Calculated properties

DFT-LDA gives an atomically thin sheet of 2H-WTe2 [P63/mmc, no. 194] (2-layer) a conduction band minimum below the vacuum level of 3.9 eV.
GGA-PBEsol gives Bi2 Ca2 O7 [Imma, no. 74] a volume of 14 Å³/atom.
r²SCAN gives Cd2ZnS3 [P63mc] a volume of 23 Å³/atom.
HSE predicts that a neutral Ti-on-Si antisite in TiPd5Si [P4/mmm] (28-atom cell, from the pure elements) (remark: doubtful: it includes the strain energy of another functional's geometry) has a formation enthalpy of 1.5 eV.
DFT-LDA predicts that ruthenium replacing platinum in L12 PtCu3 (on 1 of 8 sublattice sites) (remark: doubtful: it includes the strain energy of another functional's geometry) has a substitutional energy of 2.0 eV.
HSE gives a (10-11) slab of Cu2 Nb1 [P6/mmm, no. 191] (10.5 Å thick) a near-Fermi-level density of states (DOS, window half-width ≈ 0.2 eV) of 0.325 states/eV per atom.
mBEEF gives a (010) slab of Au3 Mg8 Sn2 [Cmmm, no. 65] (6.8 Å thick) an electron work function of 4.6 eV.
r²SCAN predicts that CsBaIrH6 [F-43m] has a calculated maximum gap around the Fermi energy of 3.135 eV and a calculated occupied-unoccupied gap of 3.135 eV.